Calculated properties

Q: What does PBEsol give for the Te_As defect in ordered BaAgAs0.5Sb0.5 (space group P-6m2) (1 in every 4 substituted)?
A: The substitutional energy is -0.25 eV.

Q: What does PBEsol give for Cd substituting for Fe (site 2 of 2) in 6H-BaFeO3 (space group P63/mmc) (1 in 6)?
A: The substitutional energy is 2.91 eV.

Q: What does r²SCAN+D3(BJ) give for S substituting for P in IrPTe (space group Pca21) (1 in 8)?
A: The substitutional energy is 1.01 eV.

Task: estimate the HSE06 result for Lu substituting for Bi (site 2 of 2) in BiTaO4 (space group P-1) (1 in 4).
Answer: substitutional energy -6.31 eV

Task: estimate the r²SCAN+D3(BJ) result for the Ag_Mg defect in B4 MgSe (1 in every 24 substituted) (remark: doubtful: it includes the strain energy of another functional's geometry).
Answer: substitutional energy 3.91 eV

Q: What does r²SCAN+rVV10 give for the Au_Pt defect (12-fold site) in intermetallic Ti5Pt3 (space group P-4m2) (1 in every 12 substituted)?
A: The substitutional energy is 1.29 eV.

Q: What does AM05 give for the Sn_V defect in B-V2O5 (space group C2/c) (1 in every 12 substituted) (remark: doubtful: it includes the strain energy of another functional's geometry)?
A: The substitutional energy is 5.11 eV.

Task: estimate the PET-MAD-S 1.6 (machine-learned potential) result for the Ge_C defect in LuB2C (space group Pbam) (1 in every 8 substituted).
Answer: substitutional energy 3.20 eV